First-principles data

intermetallic Pd2Al3 in P-3m1, Pd lattice sites left vacant at random, 15% of Pd sites, equivalent to 6.0 per 100 total lattice sites, no thermal vibrations, isotropic average by PBEsol + Kubo-Greenwood (remark: not checked against measurements; over 15% unsure, as the sampled cells differ) -> ρ0 26.0 μΩ·cm, residual resistivity per unit defect concentration 4.3 μΩ cm per % of sites
the gas-phase reaction Al(MeCp) → Al + MeCp by a collision-limit estimate on r2SCAN-D4//PBE0-D3(BJ) with Lindemann falloff (remark: not checked against measurements) -> upper bound on the rate constant as log10(k/s⁻¹), 300 °C, 100 Pa N2 -16.3
Al(CH3)2* → Al(CH3)* + CH3* on Ru(10-11) by harmonic transition-state theory on RPBE//rev-vdW-DF2 -> base-10 logarithm of the forward reaction rate constant in s⁻¹ at 200 °C 12.4, base-10 logarithm of the forward reaction rate constant in s⁻¹ at 300 °C 12.4, base-10 logarithm of the forward reaction rate constant in s⁻¹ at 400 °C 12.4, log10 of the reverse reaction rate per site in s⁻¹ at unit coverages and 300 °C 6.1
the gas-phase dissociative ionization e⁻ + RuH3 → RuH2 + H⁺ + 2 e⁻ by CCSD(T)//ωB97X-D3(BJ) (remark: not checked against measurements) -> thermochemical reaction threshold ΔE(0 K) 16.17 eV
zinc-blende GaP, missing P atom, charge +2, spin 1/2, about C3v symmetry, nucleus: Ga with 4 P at 2.35 to 2.40 Å, 3.66 Å from the atom with the most spin, mean of 6 alike by DD-PBE0 on HSE06 geometries (remark: this charge is never the stable one; the isotropic part lacks core polarization) -> ⁶⁹Ga isotropic hyperfine coupling 23.2 MHz, ⁶⁹Ga anisotropic hyperfine parameter b (A∥ = a + 2b) 1.45 MHz
an interstitial O2 molecule in amorphous In-Ga-Zn oxide (In:Ga:Zn = 2:1:3), at a site beside a void where it rests at charge 0 as a triplet O2 molecule, with O bonded to Zn at 2.39 Å, and O bonded to Zn at 2.20 Å, Zn at 2.35 Å by DD-PBE0 (remark: a learned potential made the glass; not checked against measurements, and a related check on crystals missed; one site in one model) -> effective correlation energy U -0.06 eV
diamond cubic Si in Fd-3m, C-Au pair (C(i)–Au(Si)), q = 0, S = 3/2, approximate Cs symmetry by HSE06 (remark: such values missed their lab check; a state with opposed spins is lower; the ground state is unsure; not corrected for spin contamination; values under 150 MHz may be the supercell's) -> spin-spin dipolar zero-field splitting parameter D -328 MHz, magnitude of the spin-spin contribution to the fine-structure parameter E 76 MHz
Y adatom on Al/Y-terminated D019 Al3Y(0001), bulk-truncated surface by PBEsol (remark: not checked against measurements; this ideal face wouldn't be stable in equilibrium) -> effective formation energy (stoichiometric bulk reference, 300 °C) 0.51 eV
bare NiSi (010) substrate (Pnma axes, b < a, c), surface Ni atom (bonded to 4 Si, and to N and Co of the adsorbate; level with the adsorbate-free surface's top heavy atom) beside intact adsorbed Co(CO)3(NO), 0.89 nm⁻² coverage by r2SCAN+rVV10 (remark: the thin slab distorts; the surface is metastable, as it has a lower form; partly dissociated, with a bond stretched by over 18%; a bond of the surface opens) -> minimum bond distance r_min(Ni–Si) 2.28 Å, Ni-Si bond length (max) 2.34 Å, Ni–N bond length to the adsorbate 2.01 Å, Ni–Co bond length to the adsorbate 2.63 Å
non-crystalline In–Ga–Zn oxide with [In]:[Ga]:[Zn] = 4:1:1, Zn atom (neighbours O at 1.96, 2.04 and 2.04 Å; H at 1.75 Å; nearest metal In at 3.01 Å; 1.75 Å from the defect) at an O vacancy holding two H (charge 0; as two H on metals; the missing O was bonded to 2 In, 1 Ga and 1 Zn; nearest metals Ga at 2.0 Å, In at 2.4 Å, Zn at 2.4 Å, In at 2.5 Å and In at 3.2 Å) by LAK ΔSCF on r2SCAN geometries (remark: not checked against measurements; a learned potential made the glass) -> Zn 2p core-level binding energy shift relative to the Zn average in the defect-free film 0.37 eV
intermediate of the gas-phase oxidative addition Ru(C2H5)Cp(CO) + CH4 → RuH(C2H5)(CH3)Cp(CO), singlet, both breaking and forming bonds present by PBE0-D3(BJ)//ωB97X-D3(BJ) (remark: not checked against measurements) -> enthalpy relative to the separated reactants at 298 K 40.9 kJ/mol
wurtzite-type Al0.75Sc0.25N with yttrium substituted on 16.7% of the cation sites, (0001) film, +2% epitaxial strain, one Al28Sc12Y8N48 SQS supercell by r2SCAN+rVV10 (remark: not checked against measurements) -> static relative permittivity εr normal to c at constant strain 10.67, ε33^S (static) 16.03
CoSi atomic layer deposition (thermal, dose order CoCp(CO)2, SiH2I2, starting surface Co/Si-terminated CoSi(100)), doses: 10 Pa for 2 s then 100 Pa for 10 s, with 5 s purges by a mean-field microkinetic model on rev-vdW-DF2 (worse than guessing on published processes) (remark: this model missed its lab check; growth from the precursor alone may be false; the model has no sink for the precursor's carbon, so any that stays limits growth; some by-products' volatility is assumed; by-products leave only because the model's crowding weakens their binding; self-limited growth, off the film's composition, with solid C favoured) -> net growth per cycle (GPC) of Co at 400 °C 1.2 atoms/nm², net growth per cycle (GPC) of Si at 400 °C 2.5 atoms/nm²
perovskite SrTiO3 with 3 Ba for Sr in 4 formula units, lowest arrangement found, (001) film at 0% biaxial strain, space group Pm by LDA (remark: not checked against measurements; for one orientation of the dopants) -> deformation energy vs. the unstressed lattice 0.0 meV per formula unit, avg. in-plane stress (tensile +, compressive −) -0.1 GPa
amorphous SiO2 with 4.1 OH per nm², C atom (in a molecule with no bond to the surface; bonded to 3 F and C; one of 2 alike) of intact adsorbed hexafluoroacetylacetone (enol), coverage 0.69 per nm² by r2SCAN ΔSCF on r2SCAN+rVV10 geometries (remark: not checked against measurements; one small patch, and a learned potential made the glass; the surface is metastable, as it has a lower form) -> C 1s core-level shift (CLS) referenced to C in gas-phase hfacH bound to 3 F and C with bond lengths to heavy atoms of 1.34, 1.34, 1.34 and 1.52 Å -0.71 eV, initial-state part of the C 1s shift (relative to C bonded to 3 F and C in gaseous Hhfac, 1.34, 1.34, 1.34 and 1.52 Å from its heavy neighbours) -0.10 eV, final-state (screening) part of the C 1s shift (relative to C bonded to 3 F and C in gaseous Hhfac, 1.34, 1.34, 1.34 and 1.52 Å from its heavy neighbours) -0.61 eV
non-crystalline In–Ga–Zn oxide with [In]:[Ga]:[Zn] = 3:2:1, O atom (bonded to 2 In, 1 Ga and 1 Zn; 3.63 Å from the defect) at interstitial H (charge -1; as H on metal; nearest metals Ga at 1.8 Å, In at 2.0 Å, Zn at 2.4 Å, In at 2.5 Å and Ga at 2.8 Å) by r2SCAN (remark: not checked against measurements; a learned potential made the glass; usually not the lowest form at this charge; includes a lasting rearrangement of the glass; without the cell's charged background, about 0.2 eV higher per unit of positive charge; with the core hole its sign may differ) -> ΔEB(O 1s, initial state) with respect to the pristine-film O average 0.10 eV, initial-state ΔBE(O 1s) vs. the same atom without the defect -0.16 eV
perovskite CaTiO3 with 1 Nb for Ti and 1 N for O in 8 formula units, lowest arrangement found, stress-free, space group P1 by r2SCAN+rVV10 (remark: not checked against measurements) -> proportion of the conduction band edge derived from oxygen states 0.05
CH3CH2C(O)CCCHCHC* → CH3CH2C(C)O* + CCHCHC* on Mo(321) by RPBE//rev-vdW-DF2 (remark: not checked against measurements) -> reaction energy relative to isolated adsorbed species, without coadsorbate interactions -0.60 eV
acetylacetone (enol) adsorbed on Ge(100)-(2×1), with one H on each dimer atom, molecularly adsorbed at 0.78 per nm² by r2SCAN+rVV10 (remark: not checked against measurements) -> adsorption energy (negative if bound) -0.46 eV
hydroxylated α-Al2O3(0001), with 15.3 bridging OH per nm², C atom (in C3H7Cl2Si; bonded to 3 H and C) of the adsorbed product of the step O-H* + Si(nPr)Cl3 → O-Si(nPr)Cl2* + HCl, coverage 0.73 per nm² by r2SCAN ΔSCF on r2SCAN+rVV10 geometries (remark: not checked against measurements; the product may have lower forms) -> core-level C 1s binding-energy shift (relative to C bonded to 3 H and C in gaseous Si(nPr)Cl3) -1.73 eV, initial-state part of the C 1s shift (relative to C bonded to 3 H and C in gaseous Si(nPr)Cl3) -0.90 eV, final-state (screening) part of the C 1s shift (relative to C bonded to 3 H and C in gaseous Si(nPr)Cl3) -0.83 eV
fully strained (unrelaxed in-plane) epitaxial Os layer on Mo(100), 1 ML film by r2SCAN+rVV10 (remark: the slab's magnetism may be an artefact) -> electronic work function (EWF) 4.63 eV, shortest bond from the contact layer to a substrate Mo atom 2.54 Å, q_Bader per atom (first layer) -0.72 e, layer-resolved Hirshfeld spin moment per atom of the top layer, absolute value 0.01 μ_B, εd − EF (top layer) -1.62 eV
ZrO2:Ba (Pca2₁, 3.12% cation-site substitution, 1.56% of O sites vacant for charge balance), epitaxially strained to the (111) plane of the polar phase at -1% biaxial strain, in its own lowest-energy orientation, single Zr31BaO63 SQS by r2SCAN+rVV10 -> mean Ba charge state from Bader partitioning, positive for electron loss 1.53 e, mean Zr charge state from Bader partitioning, positive for electron loss 2.68 e, mean O charge state from Bader partitioning, positive for electron loss -1.34 e
reaction MoF6* + SiH3* → MoF5* + SiH3F* on Si-terminated hexagonal MoSi2(10-11) by optB88-vdW//rev-vdW-DF2 (remark: this method puts whole depositions too far uphill; the surface itself rearranges) -> reaction energy relative to isolated adsorbed species, without coadsorbate interactions -0.25 eV
uncovered (111) face of copper, C atom (bonded to 3 H and N; one of 6 alike) of intact adsorbed SiH(NMe2)3, 1.14 nm⁻² coverage by PBEsol ΔSCF on r2SCAN+rVV10 geometries (remark: not checked against measurements) -> C 1s core-level shift (CLS) referenced to C with 3 H and one N as bonded neighbors in the free SiH(NMe2)3 molecule, corrected by adding the work function of the adsorbate-free surface -0.67 eV